Calculated properties

When rhombohedral CdAlBiTe (space group R3m, #160) is calculated with LDA (remark: doubtful: the gap is so narrow that the bands may be inverted), the average electron effective mass is 0.02 m₀.

When tetragonal LiNaAlGaS4 (space group I-4, #82) is calculated with optB86b-vdW, the average electron effective mass is 0.37 m₀.

When KAlSi (space group P-6m2) is calculated with r2SCAN, the average electron effective mass is 0.32 m₀.

We ran PBEsol on double perovskite Ba2MgTeO6 and found that its average electron effective mass is 0.34 m₀.

We ran PBEsol on tetragonal BAl2PAs2 (space group I-4m2, #119) and found that its average electron effective mass is 0.37 m₀.

We ran PBEsol on rhombohedral Al5P3Sb2 (space group R3m, #160) (remark: doubtful: the gap is so narrow that the bands may be inverted) and found that its average electron effective mass is 0.34 m₀.

We ran PBEsol on cubic MgPbF6 (space group Fm-3m, #225) and found that its average electron effective mass is 0.59 m₀.

We ran PBEsol on Li2CuSbS4 (space group I-4) and found that its average electron effective mass is 0.30 m₀.

When orthorhombic Rb2NaAgTiS4 (space group C222, #21) is calculated with LDA, the average electron effective mass is 1.19 m₀.

When Ga2Ge2O7 (space group C2/m) is calculated with r2SCAN, the average electron effective mass is 0.28 m₀.

We ran OFR2 on trigonal Ca2SnSe3 (space group P-3m1, #164) and found that its average electron effective mass is 0.26 m₀.

When Cs3RbPd2Te2Se2 (space group P1) is calculated with vdW-DF3-opt2 (remark: doubtful), the average electron effective mass is 0.68 m₀.

We ran BEEF-vdW on rhombohedral CaBi2S4 (space group R-3m, #166) and found that its average electron effective mass is 0.31 m₀.

We ran r2SCAN on monoclinic PbSn2ZnS4 (space group Cm, #8) (remark: doubtful) and found that its average electron effective mass is 0.41 m₀.

We ran r2SCAN on rhombohedral InGa5AlAs7 (space group R3m, #160) and found that its average electron effective mass is 0.05 m₀.

We ran r²SCAN+rVV10 on cubic LiPbIrH6 (space group F-43m, #216) and found that its average electron effective mass is 0.47 m₀.